{"compound": "cyclic CH(SiI3)CHCHCHCH adsorbed on the Si-terminated HfSi(210) surface (lattice parameters b < c < a)", "method": "rev-vdW-DF2", "remark": "this method missed its lab check on binding energies", "adsorption Gibbs free energy ΔG_ads(T, p) at T = 200 °C and p = 10 Pa, harmonic approximation [eV]": -1.14, "adsorption Gibbs free energy ΔG_ads(T, p) at T = 300 °C and p = 10 Pa, harmonic approximation [eV]": -0.83, "adsorption Gibbs free energy ΔG_ads(T, p) at T = 400 °C and p = 10 Pa, harmonic approximation [eV]": -0.53}
{"compound": "β-phase Si3N4 (10-10) surface functionalized with NH2 at 4.5 groups/nm² and NH at 4.5 groups/nm²", "system": "etch step (*N)3SiF + HCl(g) → (*N)2SiClF + *NH (HCl breaking the Si-N back bond), 1.32 nm² slab model", "method": "HSE06-D3(BJ)//r²SCAN+rVV10 with a CCSD(T) cluster correction", "remark": "not checked against measurements; a proton is already shared or passed in the adsorbed state", "energy change on adsorption of the intact reactant (negative if bound) [eV]": -1.22}
{"compound": "gas-phase dissociation TiH(vinyl)3⁺ (rearranged) → TiH(vinyl)2 + C2H3⁺", "method": "ωB97M-V//ωB97X-D3(BJ)", "remark": "not checked against measurements; unsure, as CCSD(T) disagrees", "dissociation energy at 0 K [eV]": 5.51}
{"compound": "pristine W(110)", "system": "O atom (bonded to H and O) of intact adsorbed H2O2, adsorbate coverage of 0.88 per nm²", "method": "PBEsol ΔSCF on r²SCAN+rVV10 geometries", "remark": "its lab check passed, but had no case like this; at best metastable, as a reacted form is lower", "O 1s core-level binding energy (CLBE, Fermi-level reference, aligned to one measured peak) [eV]": 531.10}
{"compound": "Al7 N8 Sc1", "space_group": "Cm, monoclinic", "system": "vanadium at the Sc position, ordered alloy, under the most favorable growth conditions for the defect, Δμ_V = -0.57 eV and Δμ_Sc = -2.23 eV relative to the elemental phases", "method": "r²SCAN with HSE06 band edges", "remark": "the host itself is unstable; the chemical potentials are unsure; not checked against measurements", "formation energy at the VBM for charge state +2 [eV]": -4.76, "formation energy at the VBM for charge state +1 [eV]": -2.73, "formation energy at the VBM for charge state 0 [eV]": 0.14, "formation energy at the VBM for charge state -1 [eV]": 5.17, "formation energy at the VBM for charge state -2 [eV]": 10.84, "defect formation enthalpy with the Fermi energy at midgap [eV]": -0.06}
{"compound": "exit-channel complex of the gas-phase reaction Co(acac)2 + SiH2Cl2 → Co(acac)Cl + SiH2ClOC(CH3)(CHC(CH3)(O))", "system": "quartet; acac: acetylacetonate", "method": "ωB97M-V//ωB97X-D3(BJ)", "remark": "not checked against measurements", "relative enthalpy ΔH at 298 K (isolated reactants taken as zero) [kJ/mol]": -52.7}
{"compound": "amorphous In-Ga-Zn oxide (In:Ga:Zn = 5:1:3)", "system": "Zn atom (bonded to 4 O; 3.89 Å from the defect) at an O vacancy holding one H (charge -1; as H on metal; the missing O was bonded to 3 In and 1 Zn; nearest metals In at 1.6 Å, In at 2.0 Å, Zn at 2.1 Å, In at 2.7 Å and In at 3.4 Å)", "method": "LAK on r²SCAN geometries", "remark": "such values missed their lab check; a learned potential made the glass; it may ionize in a larger cell; metals trap two of the electrons, and in HSE06 such forms are almost never as stable as charge +1", "⁶⁷Zn NQCC (C_Q) [MHz]": 18.9}
{"compound": "MoF5* + SiH3* -> MoF4* + SiH3F* on Si-terminated Mo5Si3 (110)", "method": "harmonic transition-state theory on rev-vdW-DF2", "remark": "this method missed its lab check on barriers", "log10 of the forward rate constant in site⁻¹ s⁻¹ at 200 °C and unit coverages": -4.5, "log10 of the forward rate constant in site⁻¹ s⁻¹ at 300 °C and unit coverages": -1.3, "log10 of the forward rate constant in site⁻¹ s⁻¹ at 400 °C and unit coverages": 0.9, "300 °C reverse rate constant per site at unit coverages, log10(k/s⁻¹)": -2.4}
{"compound": "F interstitial in an amorphous Ga-Zn mixed oxide (Ga:Zn = 1:1 by moles of metal)", "system": "site where it relaxes to a fluoride ion in the -1 charge state, d(F–Zn) = 2.07, 2.11, 2.27 Å, E_F = E_C, μ_F = ½E(F2)", "method": "HSE06 (relaxed in HSE06)", "remark": "a learned potential made the glass; not checked against measurements; one site in one model", "formation energy of the defect in the -1 charge state [eV]": -3.54}
{"compound": "Zr", "space_group": "P6_3/mmc, hexagonal", "system": "interstitial Pd (Pd_i) diffusion", "method": "RPBE on r²SCAN geometries", "remark": "the same calculation in r2SCAN missed its lab check", "height of the highest saddle point above the substitutional configuration of the diffusing atom [eV]": 1.63}
{"compound": "H interstitial in an amorphous In-Si mixed oxide (In:Si = 5:1 by moles of metal)", "system": "simulation cell of 155 atoms, sample ID 5, Fermi level at the conduction band bottom, energies vs. ½H2", "method": "HSE06", "remark": "a learned potential made the glass; not checked against measurements", "E_form (q = +1, most stable site) [eV]": -1.17, "lowest formation energy over sites at charge -1, considering only hydride configurations at -1 [eV]": 1.24, "E_form at the most stable site (OH beside 2 trapped e⁻, q = -1) [eV]": -0.03}
{"compound": "thermal ALD of MoSi2 on Mo/Si-terminated tetragonal MoSi2(110) from Mo((CH3)3CN)2(N(CH3)2)2, then Si2Cl6, then H2", "system": "doses: 10 Pa for 2 s then 100 Pa for 10 s then 100 Pa for 10 s, with 5 s purges", "method": "a mean-field microkinetic model on RPBE//rev-vdW-DF2 (worse than guessing on published processes)", "remark": "this model missed its lab check; growth from the precursor alone may be false; the model has no sink for the precursor's carbon, so any that stays limits growth; some by-products' volatility is assumed; saturation is unsure, as dense layers rebuild the surface; etching; that may be false, as this functional puts deposition too far uphill; etching may be this functional's error", "net areal density of Mo atoms added per cycle at 400 °C [atoms/nm²]": -0.58, "net areal density of Si atoms added per cycle at 400 °C [atoms/nm²]": -1.1}
{"compound": "interstitial H near the HfO2–InP(001) interface (In-terminated InP)", "system": "0.5 Å into the amorphous HfO2 from interface 2, the lower cation-terminated (001) face of InP against HfO2, bonded to 1 H at charge +1, bonded to 1 Hf + 1 In at charge -1", "method": "HSE06", "remark": "one site in one model; one charge is only metastable; the defect moves or rebonds away from this site; a charge may be bound only by the small cell; this method missed its lab check", "vertical transition level relative to the valence band maximum of InP, q = 0 → +1 [eV]": 1.40, "E_rel (q: 0 → +1, after the vertical transition) [eV]": 0.47, "configuration coordinate displacement ΔQ for the +1/0 transition [amu^½ Å]": 5.1}
{"compound": "bare WC(0001), ending in W", "system": "ordered monolayer of the phosphonic acid C18H39O3P (R-PO(OH)2 → RPO3H* + ½ H2, R = octadecyl)", "method": "rev-vdW-DF2", "remark": "not checked against measurements; a small difference, which magnifies errors", "differential reaction energy per molecule from 3.42 to 3.90 molecules/nm² (negative = favorable) [eV]": -4.6, "differential reaction energy per molecule from 3.90 to 4.55 molecules/nm² (negative = favorable) [eV]": -6.0}
{"compound": "reactant complex for gas-phase oxidative addition of CH4 to Ru(PF3)4 to give RuH(CH3)(PF3)4", "system": "spin multiplicity 1", "method": "PW6B95-D3(BJ)//ωB97X-D3(BJ)", "remark": "not checked against measurements", "relative enthalpy ΔH at 298 K (isolated reactants taken as zero) [kJ/mol]": -24.1}
{"compound": "amorphous Ga-Zn mixed oxide with a molar Ga-to-Zn ratio of 2:1", "system": "Ga atom (bonded to 5 O; 3.85 Å from the defect) at an O vacancy (charge 0; the missing O was bonded to 3 Ga; nearest metals Ga at 1.3 Å, Ga at 1.8 Å, Ga at 2.9 Å, Zn at 3.4 Å and Ga at 3.5 Å)", "method": "HSE06 on r²SCAN geometries", "remark": "such values missed their lab check; a learned potential made the glass; includes a lasting rearrangement of the glass", "⁷¹Ga quadrupolar coupling constant C_Q [MHz]": -11.2}
{"compound": "α-Al2O3", "space_group": "R-3c", "system": "C on Al's site next to Mg on Al's site, charge +2, spin 1, about C1 symmetry, nucleus: C with 3 O at 1.29 to 1.30 Å, part of the defect, 2.83 Å from the atom with the most spin", "method": "r²SCAN on HSE06 geometries", "Voronoi spin population of the atom [electrons]": 0.001}
{"compound": "gas-phase protolysis transition state [NbI5···(CH3)2NNH2]‡ leading to Nb(CH3N(CH3)NH)I4 + HI", "system": "singlet pathway", "method": "ωB97X-D3(BJ)", "distance between the Nb and I atoms of the bond being broken [Å]": 4.05, "Mayer bond order of the breaking Nb–I bond": 0.17, "distance between the H and N atoms of the bond being broken [Å]": 1.10, "Mayer bond order of the breaking H–N bond": 0.68, "Nb-N distance (forming bond) [Å]": 2.13, "BO_Mayer(Nb–N) of the forming bond": 1.12}
{"compound": "β-Ga2O3", "system": "Li–H complex (Li_Ga–H_i), charge 0, spin 1/2, on the Ga site with 4 O at a mean 1.84 Å, about C1 symmetry, nucleus: O with 2 Ga at 1.89 to 2.00 Å and 1 Li at 1.90 Å, with the most spin", "method": "PBEsol on HSE06 geometries", "a_iso(¹⁷O) [MHz]": -29.8, "anisotropic part b of the ¹⁷O hyperfine interaction (A∥ = a_iso + 2b) [MHz]": -88.2, "nuclear quadrupole coupling constant of ¹⁷O [MHz]": -6.94, "Voronoi spin population of the atom [electrons]": 0.583}
{"compound": "Al8 As7 Sb1", "space_group": "F-43m, cubic", "system": "P at the Al position, ordered alloy, 16e site, 3 As + 1 Sb neighbours at a mean 2.49 Å", "method": "G₀W₀@r²SCAN + r²SCAN relaxation energies", "remark": "not converged with the cell's size; not checked against measurements", "(+2/+1) CTL above the VBM [eV]": 0.79, "(+1/0) CTL above the VBM [eV]": 1.16}
{"compound": "PH3 adsorbed on AlN(10-10), with one NH2 on each top Al and one H on each top N", "system": "coverage 1.08 per nm², intact", "method": "r²SCAN+rVV10", "remark": "not checked against measurements", "adsorption energy (negative if bound) [eV]": -0.25}
{"compound": "InGaZnO4 (amorphous, low density, 5.53 g/cm³)", "system": "nearest metal to an H on metal at interstitial H (charge -1)", "method": "HSE06 ΔSCF on r²SCAN geometries", "remark": "not checked against measurements; a learned potential made the glass; without the cell's charged background, about 0.2 eV higher per unit of positive charge; most sites include a lasting rearrangement of the glass; most sites probably have a lower form", "average Ga 2p binding energy shift for 8 sites occupied by Ga, with respect to the Ga average in the defect-free film [eV]": -0.18, "lowest Ga 2p binding energy shift among 8 Ga sites with respect to the Ga average in the defect-free film [eV]": -0.47, "Ga 2p core-level binding energy shift relative to the Ga average in the defect-free film (maximum over 8 sites where the atom is Ga) [eV]": 0.16, "site-averaged gallium 2p core-electron binding energy shift (ΔCEBE) for the 4 sites bonded to 3 oxygen and 1 hydrogen atoms, relative to the gallium mean in the defect-free film [eV]": -0.11}
{"compound": "titanium interstitial in amorphous Al3O3N", "system": "average of the lowest-energy sites of the cells", "method": "PBEsol on r²SCAN geometries", "remark": "not checked against measurements; a learned potential made the glass; an electronic state is unsure", "(+3/+2) CTL above the VBM [eV]": 1.74}
{"compound": "As dangling bond (backed by one Al, one Ga and one In) with S in place of the As near the interface of Al2O3 on As-terminated In0.5Ga0.5As(001)", "system": "1.1 Å into the In0.5Ga0.5As from its upper (001) interface with Al2O3, arsenic-terminated (interface 1)", "method": "HSE06", "remark": "one site in one model; shallow levels aren't counted", "stable charge state across the In0.5Ga0.5As band gap [e]": 0.00}